| formula | symmetry | system | theory | remark | result |
|---|---|---|---|---|---|
| reaction HCOOH* → HCO* + OH* on Ru(10-15) precovered with 2.2 tmm per nm² | - | 1.35 nm² cell, tmm: trimethylenemethane | RPBE//rev-vdW-DF2 | the layer has a lower arrangement that the search missed; counts from the reactant's rearranged layer; the search may have missed a lower arrangement of the layer; any barrier to entering the layer is left out | energy of the transition state relative to the gas-phase reactant -0.01 eV |
| α-cristobalite SiO₂(101) slab with single (Q3) silanols at a coverage of 4.9 nm⁻² | - | C atom (in C6H18N3V; bonded to 3 H and N; one of 6 alike) of the adsorbed product of the step O-H* + V(NMe2)4 → O-V(NMe2)3* + HNMe2, θ = 0.61 nm⁻² | HSE06 ΔSCF on r²SCAN+rVV10 geometries | its lab check passed, but had no case like this; the product may have lower forms | core-level C 1s binding energy (from the vacuum level of the adsorbate-free surface, calibrated to one measured line) 290.99 eV |
| Si–Ge bond cleavage in Si(GeH₃)₃-GeH₃ (SiGe cluster model) by OH⁻ and N(CH₃)₄⁺ in aqueous solution | - | 3 extra explicit H2O, [preassociated etchant] = 1 M, associative mechanism | B3LYP-D4/C-PCM | this method missed its lab check; ωB97M-V's barriers for Ge and SiGe are far above those from measured etch rates | Gibbs energy rise at 25 °C (between the two points that set ωB97M-V's barrier) 61.7 kJ/mol |
| uncovered monoclinic HfO₂ (-111) | - | etch step Cl2(g) → Cl (on 1 Hf and 1 O) + Cl (on 1 Hf), with the surface's Hf-O parted (Cl2 breaking its Cl-Cl bond), cell area 1.31 nm² | r²SCAN+rVV10 | the saddle covers only a later part of the step | Bader charge of the reacting Hf atom at the transition state 2.65 e; Bader charge of the reacting O atom at the transition state -0.97 e |
| InP | F-43m | ordered alloy with Si substituting for 1 of 8 In atoms, neutral In₇SiP₈ supercell, space group F-43m, uniaxial tension along [111], all other stress components relaxed | PBEsol | - | true tensile stress (at 15% tensile strain) 11.1 GPa; true tensile stress (at 16.2% tensile strain) 11.4 GPa; true tensile stress (at 17.5% tensile strain) 11.3 GPa; true tensile stress (at 17.8% tensile strain) 11.2 GPa; true tensile stress (at 18.1% tensile strain) 11.1 GPa; true tensile stress (at 18.4% tensile strain) 10.9 GPa |
| gas-phase dissociative electron attachment e⁻ + GeF(hmds) → GeF⁻ + hmds | - | hmds: bis(trimethylsilyl)amido | PBE0-D3(BJ)//ωB97X-D3(BJ) | not checked against measurements | thermochemical threshold energy at 0 K 2.90 eV |
| ordered Hf₀.₅Zr₀.₅O₂ | Pc | Mn_{Hf} center, polar orthorhombic phase, Hf and Zr in alternate (001) planes, charge -1, spin 2, about C1 symmetry, nucleus: O with 1 Hf at 2.04 Å and 2 Zr at 2.04 to 2.14 Å, 2.71 Å from the atom with the most spin | HSE06 | - | principal ¹⁷O hyperfine value (smallest in size) -1.82 MHz; principal ¹⁷O hyperfine value (middle in size) -1.87 MHz; principal ¹⁷O hyperfine value (largest in size) -4.60 MHz; core-polarization part of the isotropic ¹⁷O hyperfine coupling 0.30 MHz |
| MgZnO₂ in space group Pmc2₁ doped to 1.3×10²¹ cm⁻³ with Nb on the Zn sublattice (6.25% of sites) | - | neutral dopants arranged periodically in an ordered alloy, fixed undoped r2SCAN cell, without spin-orbit interaction | TASK on r²SCAN geometries | not checked against measurements | calculated mean energy of the majority-spin impurity band in the gap (above the valence band edge) 3.27 eV; calculated bottom of the majority-spin impurity band in the gap (above the valence band edge) 3.27 eV; calculated top of the majority-spin impurity band in the gap (above the valence band edge) 3.28 eV; filling of the majority-spin impurity band in the gap 100 %; share on Nb of the majority-spin impurity band in the gap 81 %; share on Nb's neighbors of the majority-spin impurity band in the gap 15 % |